Relaxed structures from a DFT study of these cases:
- MoO2Cl2 adsorbed on a full inhibitor layer of (dimethylamino)dimethyl(octyl)silane (bound by SiMe2(nOct)(NMe2) + H* → SiC10H23* + C2H7N; 2.8 per nm²) on amorphous SiO2 with 4.1 OH per nm²
- the reaction O-[C10H23Si]* + MoO2Cl2 → O-MoOCl2(O[C10H23Si])* at a full inhibitor layer of (dimethylamino)dimethyl(octyl)silane (bound by SiMe2(nOct)(NMe2) + H* → SiC10H23* + C2H7N; 2.8 per nm²) on amorphous SiO2 with 4.1 OH per nm²
- the reaction O-H* + MoO2Cl2 → O-MoO2Cl* + HCl at a full inhibitor layer of (dimethylamino)dimethyl(octyl)silane (bound by SiMe2(nOct)(NMe2) + H* → SiC10H23* + C2H7N; 2.8 per nm²) on amorphous SiO2 with 4.1 OH per nm²
- MoO2Cl2 adsorbed on a full inhibitor layer of (dimethylamino)dimethyl(octyl)silane (bound by SiMe2(nOct)(NMe2) + H* → SiC10H23* + C2H7N; 2.8 per nm²), less one molecule per cell, on amorphous SiO2 with 4.1 OH per nm²
- the reaction O-H* + MoO2Cl2 → O-MoO2Cl* + HCl at a full inhibitor layer of (dimethylamino)dimethyl(octyl)silane (bound by SiMe2(nOct)(NMe2) + H* → SiC10H23* + C2H7N; 2.8 per nm²), less one molecule per cell, on amorphous SiO2 with 4.1 OH per nm²
- the reaction O-[C10H23Si]* + MoO2Cl2 → O-MoOCl2(O[C10H23Si])* at a full inhibitor layer of (dimethylamino)dimethyl(octyl)silane (bound by SiMe2(nOct)(NMe2) + H* → SiC10H23* + C2H7N; 2.8 per nm²), less one molecule per cell, on amorphous SiO2 with 4.1 OH per nm²

They can include metastable forms and reference structures, such as a clean host or a free molecule. Learned potentials proposed many of the starting structures, and made any amorphous part.

A slab (C30Cl2H78MoO62Si32), relaxed in r2SCAN+rVV10 with the first 34 atoms held:
205
Lattice="12.0481 0 0 -0.1842 12.0409 0 0 0 32.5" pbc="T T F"
H 6.495 8.504 6
H 1.397 2.37 6.221
H 5.891 4.253 6.189
H 11.44 11.547 6.236
O 0.269 11.591 6.618
O 0.771 2.226 6.933
O 8.161 3.645 7.092
H 10.633 4.226 7.212
Si 6.606 3.958 7.436
Si 6.571 8.685 7.449
Si 0.771 0.764 7.654
O 7.192 10.182 7.744
H 2.94 4.14 7.884
Si 9.444 3.98 8.027
O 5.941 2.668 8.148
O 7.549 7.546 8.092
O 5.076 8.57 8.086
O 2.237 0.405 8.21
O 6.488 5.182 8.481
O 9.145 0.083 8.704
O 11.695 0.874 8.784
O 9.067 5.368 8.81
O 3.884 10.753 8.875
O 9.703 2.679 8.951
Si 7.654 6.183 8.968
Si 7.948 10.878 9.001
Si 3.326 0.06 9.347
Si 10.2 1.178 9.301
Si 4.285 9.267 9.312
O 8.806 9.659 9.647
O 2.968 8.441 9.835
O 6.863 11.426 10.101
O 5.329 9.28 10.562
O 2.308 11.819 10.685
Si 3.009 4.293 9.332
O 3.017 5.89 9.463
O 4.476 1.162 9.663
Si 5.368 2.515 9.671
O 4.375 3.739 9.992
O 1.79 3.606 10.158
O 7.298 6.434 10.525
Si 2.856 7.021 10.572
O 6.537 2.642 10.809
O 10.329 1.08 10.908
Si 9.199 9.464 11.21
O 1.411 6.798 11.277
O 10.698 9.965 11.456
O 11.724 3.243 11.581
O 4.137 7.031 11.582
Si 1.29 3.312 11.674
O 8.995 7.95 11.716
Si 7.101 11.469 11.712
O 9.056 3.147 11.828
Si 4.96 8.407 11.913
Si 10.46 2.314 11.963
Si 7.6 2.44 12.024
Si 7.646 7.08 11.955
Si 1.988 0.295 12.125
O 7.904 0.859 12.081
O 8.192 10.36 12.088
O 1.963 1.927 12.216
O 0.302 11.816 12.31
O 6.402 7.99 12.509
O 1.675 4.579 12.646
Si 1.162 6.126 12.734
O 5.853 11.245 12.717
Si 11.426 10.583 12.756
O 3.956 9.254 12.851
O 7.933 5.983 13.104
O 11.687 6.183 13.303
O 0.287 9.35 13.289
O 2.71 11.621 13.261
O 10.758 1.775 13.454
O 7.113 2.811 13.534
O 1.947 7.156 13.733
O 10.359 11.197 13.817
Si 3.343 10.291 13.937
Si 1.164 8.472 14.329
Si 5.936 11.261 14.372
Si 10.282 0.624 14.503
Si 8.281 6.276 14.666
O 9.669 7.12 14.729
O 8.742 1.005 14.805
Si 7.362 1.838 14.831
Si 11.198 6.624 14.81
H 7.173 9.434 14.84
O 6.196 0.742 14.866
O 2.287 9.482 14.875
O 7.165 10.393 14.939
O 4.519 10.736 14.921
H 4.26 5.903 15.044
H 0.599 2.774 15.286
O 7.11 7.137 15.341
H 2.042 3.802 15.402
O 0.095 7.835 15.373
O 8.536 4.866 15.468
H 5.354 4.614 15.566
H 9.463 4.776 15.759
O 11.268 5.362 15.804
O 11.101 0.677 15.882
C 4.829 5.514 15.895
C 1.232 3.341 15.974
H 10.24 9.63 15.981
H 4.363 8.639 16.105
O 7.207 2.691 16.217
H 7.62 3.581 16.168
Si 5.983 6.823 16.546
H 1.682 2.621 16.663
H 4.113 5.205 16.662
H 0.983 10.303 16.798
H 8.918 10.456 16.816
Si 0.23 4.594 16.907
C 5.074 8.391 16.89
C 9.974 10.178 16.886
H 1.409 11.991 16.868
H 5.738 9.247 17.029
H 1.975 6.338 17.058
Si 11.042 11.669 17.191
Cl 4.383 2.158 17.269
C 0.801 11.223 17.363
H 10.467 3.062 17.611
H 8.805 7.27 17.572
O 7.05 0.229 17.662
H 10.081 9.493 17.732
C 1.326 5.829 17.783
H 4.502 8.276 17.811
H 7.331 5.281 17.909
C 11.067 3.841 18.089
C 6.938 6.29 18.055
H 3.349 11.023 18.13
H 0.716 6.614 18.247
Mo 6.3 1.57 18.344
H 2.77 4.325 18.374
C 8.093 7.233 18.407
H 2.693 9.43 18.436
H 10.388 4.618 18.45
H 7.727 8.262 18.521
H 9.606 0.875 18.587
C 10.598 0.446 18.739
C 2.184 5.124 18.845
C 2.722 10.455 18.83
C 1.309 11.029 18.798
H 6.244 6.217 18.902
H 3.732 6.617 18.88
H 11.545 3.394 18.962
H 10.725 7.643 19.046
H 11.254 1.224 19.126
Cl 7.807 3.039 19.214
H 5.348 10.492 19.346
H 1.295 11.99 19.327
H 0.638 10.367 19.36
H 10.321 11.719 19.515
H 1.535 4.622 19.574
H 9.127 5.768 19.595
C 3.138 6.042 19.601
C 8.839 6.824 19.671
O 5.647 0.989 19.775
H 4.732 4.636 19.914
C 10.078 7.669 19.935
H 4.835 8.907 19.885
H 9.782 8.719 20.063
H 2.565 6.78 20.175
C 4.823 9.97 20.157
C 3.383 10.469 20.204
C 4.076 5.274 20.525
H 8.162 6.879 20.531
H 0.657 8.094 20.453
H 7.487 10.497 20.459
H 3.377 11.495 20.591
H 5.381 6.967 20.812
H 7.201 8.827 20.9
H 2.797 9.866 20.91
H 11.17 6.161 21.011
C 10.877 7.212 21.147
H 3.495 4.586 21.152
C 7.093 9.857 21.26
H 6.71 4.973 21.391
C 4.929 6.169 21.416
C 0.079 8.052 21.385
C 5.611 10.164 21.445
H 11.832 9.087 21.603
H 5.496 11.199 21.786
H 10.23 7.236 22.031
C 6.038 5.415 22.138
H 4.284 6.678 22.143
H 5.199 9.525 22.238
H 1.291 6.511 22.272
H 8.97 9.792 22.363
H 7.183 7.185 22.544
C 0.975 7.536 22.508
H 1.891 8.136 22.537
C 7.919 10.051 22.524
H 5.611 4.571 22.695
H 8.731 5.244 22.884
H 7.88 11.09 22.86
C 6.847 6.293 23.084
H 7.545 9.426 23.34
C 8.051 5.573 23.675
H 6.196 6.657 23.888
H 11.5 6.891 23.925
C 0.312 7.561 23.88
H -0.039 8.568 24.124
H 7.744 4.685 24.234
H 8.614 6.217 24.354
H 1.009 7.254 24.663

A slab (C30H78O60Si32), relaxed in r2SCAN+rVV10 with the first 34 atoms held:
200
Lattice="12.0481 0 0 -0.1842 12.0409 0 0 0 32.5" pbc="T T F"
H 6.495 8.504 6
H 1.397 2.37 6.221
H 5.891 4.253 6.189
H 11.44 11.547 6.236
O 0.269 11.591 6.618
O 0.771 2.226 6.933
O 8.161 3.645 7.092
H 10.633 4.226 7.212
Si 6.606 3.958 7.436
Si 6.571 8.685 7.449
Si 0.771 0.764 7.654
O 7.192 10.182 7.744
H 2.94 4.14 7.884
Si 9.444 3.98 8.027
O 5.941 2.668 8.148
O 7.549 7.546 8.092
O 5.076 8.57 8.086
O 2.237 0.405 8.21
O 6.488 5.182 8.481
O 9.145 0.083 8.704
O 11.695 0.874 8.784
O 9.067 5.368 8.81
O 3.884 10.753 8.875
O 9.703 2.679 8.951
Si 7.654 6.183 8.968
Si 7.948 10.878 9.001
Si 3.326 0.06 9.347
Si 10.2 1.178 9.301
Si 4.285 9.267 9.312
O 8.806 9.659 9.647
O 2.968 8.441 9.835
O 6.863 11.426 10.101
O 5.329 9.28 10.562
O 2.308 11.819 10.685
Si 3.01 4.298 9.332
O 3.019 5.894 9.464
O 4.472 1.163 9.661
Si 5.363 2.516 9.665
O 4.375 3.742 9.989
O 1.796 3.614 10.164
O 7.308 6.462 10.516
Si 2.857 7.023 10.575
O 6.535 2.638 10.789
O 10.348 1.098 10.905
Si 9.177 9.475 11.22
O 1.413 6.8 11.28
O 10.666 10.004 11.469
O 11.725 3.271 11.567
O 4.133 7.034 11.589
Si 1.291 3.319 11.678
Si 7.092 11.507 11.705
O 9.044 3.175 11.792
O 8.998 7.968 11.751
Si 10.451 2.353 11.937
Si 4.981 8.396 11.919
O 7.961 0.875 12.019
Si 7.601 2.447 11.998
Si 7.668 7.06 11.965
Si 1.996 0.297 12.128
O 8.148 10.359 12.108
O 1.967 1.932 12.219
O 0.3 11.842 12.315
O 6.409 7.941 12.526
O 1.665 4.584 12.66
Si 1.145 6.131 12.734
O 5.839 11.378 12.721
Si 11.423 10.612 12.756
O 4.002 9.262 12.868
O 7.995 5.893 13.015
O 11.658 6.2 13.276
O 0.288 9.384 13.281
O 2.71 11.604 13.263
O 10.748 1.817 13.43
O 7.06 2.78 13.489
O 1.908 7.162 13.75
O 10.354 11.223 13.827
Si 3.361 10.281 13.953
Si 1.136 8.491 14.333
H 7.905 10.313 14.344
Si 5.917 11.348 14.377
Si 10.258 0.677 14.466
Si 8.496 5.698 14.541
O 8.692 0.955 14.719
O 9.188 4.224 14.719
Si 7.359 1.885 14.838
Si 11.243 6.559 14.83
O 9.649 6.814 14.876
O 2.289 9.474 14.878
O 7.101 10.367 14.87
O 4.528 10.758 14.939
O 6.165 0.804 14.962
H 10.099 4.213 15.046
H 4.977 7.778 15.105
H 4.303 4.848 15.339
O 0.014 7.88 15.346
O 7.266 5.798 15.537
O 11.624 5.284 15.738
O 11.058 0.781 15.854
H 2.068 3.549 15.954
H 7.862 3.557 16.14
C 5.335 7.794 16.139
H 9.944 9.79 16.057
O 7.324 2.759 16.192
H 6.085 8.583 16.208
H 1.096 11.286 16.243
H 0.695 2.511 16.36
C 4.708 4.823 16.355
H 5.094 3.82 16.546
Si 6.013 6.124 16.573
C 1.336 3.315 16.731
H 4.488 8.075 16.77
H 8.679 10.785 16.789
C 9.698 10.415 16.919
H 3.881 5.007 17.045
H 2.104 6.482 17.049
Si 0.318 4.806 17.159
H 0.551 9.962 17.241
C 0.627 11.057 17.207
H 3.395 11.301 17.249
Si 10.947 11.773 17.16
H 1.886 2.937 17.597
H 8.685 6.858 17.644
C 1.359 6.217 17.813
H 9.704 9.761 17.794
H 10.339 3.607 17.902
H 0.734 7.11 17.934
H 2.916 9.876 18.144
C 2.963 10.971 18.2
H 1.788 0.583 18.34
C 10.971 4.396 18.319
C 6.775 6.075 18.281
H 7.605 8.077 18.267
H 5.729 11.298 18.253
C 1.552 11.529 18.331
C 7.947 7.048 18.436
H 7.116 5.048 18.474
H 10.346 5.277 18.48
H 9.752 1.165 18.633
C 10.751 0.724 18.686
H 11.472 1.531 18.827
H 3.766 7.154 18.771
H 2.602 4.934 19.047
H 6.01 6.282 19.038
H 10.548 7.584 18.976
C 2.066 5.888 19.134
H 5.311 9.807 19.074
C 5.309 10.899 19.185
H 11.32 4.053 19.297
H 8.066 11.094 19.314
H 1.133 11.239 19.304
C 3.876 11.385 19.344
H 4.059 0.439 19.431
H 10.788 0.087 19.574
C 3.06 6.955 19.586
H 9.605 8.893 19.651
C 8.654 6.976 19.786
H 2.533 7.901 19.762
C 9.898 7.851 19.822
H 1.319 5.739 19.925
H 8.924 5.935 20.004
H 0.44 8.455 20.129
H 7.567 9.66 20.183
C 7.615 10.753 20.252
H 3.468 11.006 20.291
H 6.41 0.346 20.441
C 6.197 11.293 20.358
H 5.44 7.954 20.507
H 4.401 5.639 20.629
H 7.961 7.278 20.581
C 3.834 6.556 20.836
H 11.597 9.732 20.928
C -0.119 8.692 21.043
C 10.707 7.783 21.107
H 11.029 6.748 21.289
C 4.789 7.635 21.331
H 5.746 10.928 21.291
H 9.487 10.707 21.369
C 8.494 11.16 21.427
H 8.809 0.204 21.459
H 3.131 6.3 21.637
H 4.216 8.525 21.621
H 10.067 8.061 21.953
H 1.706 9.203 22.053
H 6.251 6.31 22.179
C 0.814 8.596 22.245
H 7.171 8.662 22.175
H 1.166 7.562 22.345
H 8.046 10.854 22.376
C 5.657 7.177 22.497
C 6.592 8.262 23.014
H 5.018 6.822 23.315
H 5.998 9.101 23.394
H 11.835 10.067 23.462
C 0.169 9.046 23.551
H 8.17 6.955 23.715
H 11.38 8.403 23.829
C 7.543 7.767 24.094
H 8.204 8.562 24.444
H 0.884 9.029 24.375
H 6.994 7.383 24.957

A slab (C30Cl2H78MoO62Si32), relaxed in r2SCAN+rVV10 with the first 34 atoms held:
205
Lattice="12.0481 0 0 -0.1842 12.0409 0 0 0 32.5" pbc="T T F"
H 6.495 8.504 6
H 1.397 2.37 6.221
H 5.891 4.253 6.189
H 11.44 11.547 6.236
O 0.269 11.591 6.618
O 0.771 2.226 6.933
O 8.161 3.645 7.092
H 10.633 4.226 7.212
Si 6.606 3.958 7.436
Si 6.571 8.685 7.449
Si 0.771 0.764 7.654
O 7.192 10.182 7.744
H 2.94 4.14 7.884
Si 9.444 3.98 8.027
O 5.941 2.668 8.148
O 7.549 7.546 8.092
O 5.076 8.57 8.086
O 2.237 0.405 8.21
O 6.488 5.182 8.481
O 9.145 0.083 8.704
O 11.695 0.874 8.784
O 9.067 5.368 8.81
O 3.884 10.753 8.875
O 9.703 2.679 8.951
Si 7.654 6.183 8.968
Si 7.948 10.878 9.001
Si 3.326 0.06 9.347
Si 10.2 1.178 9.301
Si 4.285 9.267 9.312
O 8.806 9.659 9.647
O 2.968 8.441 9.835
O 6.863 11.426 10.101
O 5.329 9.28 10.562
O 2.308 11.819 10.685
Si 2.997 4.283 9.329
O 2.953 5.875 9.493
O 4.471 1.165 9.662
Si 5.359 2.519 9.664
O 4.374 3.748 9.988
O 1.787 3.533 10.109
O 7.324 6.422 10.54
Si 2.819 7.029 10.584
O 6.54 2.63 10.788
O 10.331 1.091 10.911
Si 9.207 9.469 11.209
O 1.368 6.842 11.296
O 10.697 9.985 11.473
Si 1.297 3.305 11.64
O 11.728 3.259 11.568
O 4.117 7.025 11.576
O 9.007 7.958 11.718
Si 7.104 11.461 11.707
O 9.05 3.15 11.822
Si 4.954 8.394 11.905
Si 10.466 2.332 11.96
Si 7.601 2.433 11.995
Si 7.664 7.085 11.972
Si 1.989 0.292 12.128
O 7.904 0.852 12.096
O 8.191 10.354 12.087
O 1.954 1.924 12.215
O 0.312 11.802 12.342
O 1.73 4.598 12.545
O 6.394 7.975 12.504
Si 1.173 6.122 12.748
O 5.85 11.231 12.703
O 3.954 9.249 12.841
Si 11.4 10.597 12.793
O 7.982 6.044 13.162
O 2.731 11.629 13.256
O 11.756 6.054 13.446
O 0.206 9.35 13.377
O 10.763 1.814 13.457
O 7.072 2.8 13.495
O 1.956 7.188 13.714
O 10.316 11.259 13.81
Si 3.337 10.283 13.926
Si 5.947 11.194 14.349
Si 1.149 8.469 14.361
Si 10.298 0.683 14.526
Si 8.328 6.29 14.737
Si 7.337 1.836 14.783
O 6.247 0.666 14.875
O 8.769 1.123 14.884
H 2.465 4.77 14.925
O 9.791 6.946 14.905
H 7.186 9.359 14.877
O 2.278 9.497 14.87
O 7.174 10.326 14.905
O 4.523 10.711 14.909
H 1.535 3.265 14.994
Si 11.327 6.483 14.987
H 4.337 6.107 15.276
O 7.238 7.283 15.399
O 0.164 7.79 15.447
O 8.437 4.87 15.516
C 2.043 4.025 15.595
H 7.663 4.295 15.63
H 5.449 4.8 15.659
O 11.139 0.681 15.89
H 10.229 9.621 15.867
O 11.581 5.308 16.047
O 6.964 2.765 16.086
H 2.88 3.536 16.094
C 4.97 5.694 16.067
H 4.521 8.79 16.204
H 8.878 10.468 16.625
H 1.35 11.465 16.56
Si 6.159 6.997 16.663
C 9.921 10.172 16.756
Si 0.871 4.707 16.865
H 4.314 5.375 16.879
C 5.243 8.565 16.985
H 9.169 4.211 17.068
H 5.905 9.427 17.092
H 0.747 9.963 17.21
Si 11.013 11.617 17.165
Cl 4.074 1.475 17.284
H 2.249 6.723 17.299
H 11.854 2.556 17.382
C 0.74 11.049 17.372
H 9.02 7.314 17.611
H 9.966 9.48 17.6
Mo 6.154 2.211 17.716
C 0.388 3.285 17.946
C 1.643 6.051 17.921
H 4.684 8.474 17.916
H 3.346 10.835 17.911
Cl 9.175 3.488 18.158
H 7.416 5.454 18.15
C 7.106 6.5 18.188
H 1.309 2.796 18.279
H 0.852 6.679 18.35
C 8.317 7.397 18.449
O 6.99 0.962 18.47
H 8.006 8.449 18.467
H 9.499 0.642 18.612
H 3.2 4.71 18.649
C 10.537 0.328 18.733
C 1.422 11.345 18.713
H 1.743 0.386 18.828
O 5.989 3.472 18.813
H 11.867 3.573 18.828
C 2.774 10.648 18.827
H 2.613 9.561 18.853
H 6.406 6.558 19.033
H 5.476 10.852 19.005
H 11.116 1.173 19.104
C 2.501 5.458 19.051
H 3.926 7.059 19.125
H 10.936 7.904 19.08
H 0.782 11.035 19.547
H 10.368 11.59 19.504
H 1.858 4.907 19.745
H 9.385 6.034 19.727
C 9.062 7.081 19.74
C 3.305 6.492 19.829
C 10.266 7.99 19.947
H 4.995 9.435 19.912
H 7.754 10.874 19.923
H 9.929 9.035 19.965
C 5.031 10.53 19.954
C 3.61 11.073 20.029
H 3.829 0.128 20.077
H 2.624 7.223 20.282
H 4.864 5.143 20.421
H 0.786 8.644 20.483
H 8.376 7.179 20.592
H 7.371 9.373 20.744
C 4.206 5.881 20.895
H 5.573 7.541 20.894
C 7.383 10.463 20.87
H 3.127 10.744 20.958
C 5.954 10.949 21.087
H 6.138 0.001 21.178
H 11.419 6.662 21.189
C 11.054 7.698 21.216
C 0.186 8.645 21.401
H 11.856 9.67 21.513
H 3.597 5.324 21.618
C 5.057 6.91 21.629
H 9.335 10.456 21.835
H 6.75 5.634 21.951
H 5.575 10.558 22.041
C 8.327 10.842 22.001
H 10.379 7.763 22.077
H 8.399 11.928 22.101
H 4.41 7.588 22.201
C 6.1 6.287 22.547
H 1.496 7.303 22.457
H 7.387 8.006 22.534
C 1.082 8.31 22.59
H 1.938 8.993 22.592
H 7.974 10.444 22.957
H 5.609 5.637 23.281
C 6.956 7.319 23.271
H 8.741 6.106 23.456
H 6.317 7.934 23.915
C 0.367 8.393 23.934
H 11.628 7.642 24.017
C 8.074 6.694 24.093
H -0.097 9.374 24.066
H 8.678 7.452 24.596
H 1.059 8.238 24.762
H 7.675 6.023 24.857

A slab (C30ClH77MoO62Si32), relaxed in r2SCAN+rVV10 with the first 34 atoms held:
203
Lattice="12.0481 0 0 -0.1842 12.0409 0 0 0 32.5" pbc="T T F"
H 6.495 8.504 6
H 1.397 2.37 6.221
H 5.891 4.253 6.189
H 11.44 11.547 6.236
O 0.269 11.591 6.618
O 0.771 2.226 6.933
O 8.161 3.645 7.092
H 10.633 4.226 7.212
Si 6.606 3.958 7.436
Si 6.571 8.685 7.449
Si 0.771 0.764 7.654
O 7.192 10.182 7.744
H 2.94 4.14 7.884
Si 9.444 3.98 8.027
O 5.941 2.668 8.148
O 7.549 7.546 8.092
O 5.076 8.57 8.086
O 2.237 0.405 8.21
O 6.488 5.182 8.481
O 9.145 0.083 8.704
O 11.695 0.874 8.784
O 9.067 5.368 8.81
O 3.884 10.753 8.875
O 9.703 2.679 8.951
Si 7.654 6.183 8.968
Si 7.948 10.878 9.001
Si 3.326 0.06 9.347
Si 10.2 1.178 9.301
Si 4.285 9.267 9.312
O 8.806 9.659 9.647
O 2.968 8.441 9.835
O 6.863 11.426 10.101
O 5.329 9.28 10.562
O 2.308 11.819 10.685
Si 3.01 4.296 9.332
O 3.04 5.893 9.451
O 4.478 1.158 9.662
Si 5.365 2.513 9.667
O 4.373 3.734 9.994
O 1.79 3.62 10.164
O 7.297 6.45 10.519
Si 2.868 7.017 10.566
O 6.538 2.636 10.801
O 10.318 1.082 10.908
Si 9.198 9.463 11.209
O 1.425 6.785 11.26
O 10.691 9.984 11.441
O 11.722 3.232 11.573
O 4.147 7.027 11.577
Si 1.287 3.316 11.679
O 9.004 7.952 11.721
Si 7.098 11.462 11.712
O 9.047 3.141 11.848
Si 4.971 8.399 11.914
Si 10.459 2.312 11.966
Si 7.595 2.43 12.012
Si 7.661 7.072 11.958
Si 1.987 0.299 12.123
O 7.905 0.851 12.081
O 8.181 10.349 12.092
O 1.973 1.931 12.214
O 0.293 11.839 12.297
O 6.413 7.983 12.518
O 1.653 4.58 12.656
Si 1.14 6.131 12.718
Si 11.436 10.588 12.736
O 5.851 11.26 12.731
O 3.969 9.248 12.858
O 7.96 5.944 13.06
O 11.65 6.233 13.223
O 0.323 9.368 13.236
O 2.702 11.61 13.259
O 10.76 1.762 13.452
O 7.062 2.764 13.524
O 1.922 7.151 13.732
O 10.372 11.181 13.815
Si 3.322 10.272 13.938
Si 1.133 8.471 14.315
Si 5.919 11.22 14.38
Si 10.299 0.609 14.495
Si 8.305 6.078 14.65
O 8.746 0.979 14.797
Si 7.372 1.795 14.792
Si 11.221 6.563 14.784
O 9.663 6.96 14.795
H 7.2 9.403 14.756
O 6.208 0.69 14.944
O 2.267 9.469 14.875
O 7.144 10.346 14.943
O 4.497 10.719 14.931
H 4.139 5.622 15.227
O 8.658 4.637 15.276
O 0.02 7.871 15.323
O 7.097 6.858 15.37
H 0.627 2.561 15.647
H 5.325 4.371 15.594
O 11.605 5.298 15.662
H 8.029 4.149 15.822
O 11.091 0.657 15.884
H 4.484 8.398 15.929
H 2.124 3.452 15.974
C 4.806 5.24 16.006
H 9.98 9.681 16.121
O 7.191 2.644 16.2
C 1.177 3.117 16.408
Si 5.983 6.573 16.576
H 1.295 11.502 16.557
H 4.18 4.894 16.835
C 5.075 8.165 16.815
H 8.736 10.651 16.922
Si 0.169 4.56 17.006
H 5.751 9.005 16.994
C 9.764 10.292 17
H 0.655 9.955 17.054
H 1.405 2.419 17.217
H 1.96 6.205 17.169
Si 10.983 11.679 17.217
C 0.684 11.017 17.328
H 10.209 3.234 17.52
Cl 4.185 1.645 17.639
H 8.801 7.041 17.608
Mo 6.427 1.818 17.727
H 4.381 8.116 17.655
H 3.311 10.765 17.809
C 1.273 5.772 17.911
H 9.822 9.636 17.874
O 7.119 0.304 17.965
C 10.734 4.059 18.008
H 7.35 5.065 17.999
H 10.046 4.907 18.055
C 6.936 6.075 18.105
H 0.682 6.615 18.29
C 8.07 7.054 18.427
H 7.688 8.082 18.455
H 2.592 9.381 18.6
C 10.724 0.614 18.739
H 9.727 1.052 18.661
H 2.635 4.27 18.675
C 2.745 10.464 18.7
C 1.389 11.159 18.681
H 1.712 0.181 18.915
H 11.434 1.414 18.947
H 3.711 6.532 18.904
H 5.439 10.55 18.902
H 10.972 3.756 19.029
C 2.084 5.143 19.049
H 6.239 6.01 18.95
H 10.666 7.525 19.017
O 6.835 2.752 19.061
H 0.763 10.756 19.486
H 10.532 11.985 19.604
C 3.075 6.109 19.69
C 8.795 6.76 19.736
H 1.407 4.758 19.823
H 9.076 5.701 19.771
H 4.957 9.115 19.78
C 4.994 10.209 19.844
C 10.033 7.628 19.909
H 9.732 8.683 19.943
H 7.732 10.532 19.868
C 3.576 10.759 19.942
H 2.53 6.957 20.123
H 3.624 11.846 20.089
H 4.588 4.699 20.286
H 0.584 8.194 20.326
H 8.109 6.912 20.578
H 5.37 7.103 20.719
H 7.323 9.037 20.683
C 3.962 5.473 20.752
C 7.336 10.126 20.806
H 3.077 10.356 20.833
C 5.905 10.616 20.993
H 11.186 6.256 21.099
C 10.86 7.304 21.145
H 5.908 11.71 21.088
C 0.034 8.207 21.276
H 11.75 9.244 21.416
H 3.341 4.952 21.492
C 4.852 6.486 21.464
H 6.568 5.235 21.776
H 9.269 10.127 21.812
H 5.507 10.228 21.94
H 4.222 7.178 22.036
H 10.228 7.391 22.035
C 8.253 10.501 21.962
H 8.312 11.586 22.078
H 1.336 6.8 22.252
C 5.891 5.853 22.379
C 0.981 7.826 22.41
H 1.869 8.466 22.362
H 7.098 7.63 22.467
H 7.886 10.087 22.905
H 5.399 5.167 23.08
C 6.703 6.879 23.161
H 8.545 5.746 23.27
H 6.037 7.423 23.841
C 0.352 7.94 23.794
C 7.851 6.257 23.943
H 11.572 7.241 23.919
H -0.037 8.948 23.961
H 8.416 7.008 24.498
H 1.081 7.73 24.579
H 7.484 5.517 24.659
